First-principles data

compound & symmetry & theory & net moment [μB/atom] \\
\hline
NbV2Al & No. 123 & r²SCAN & 0.00 \\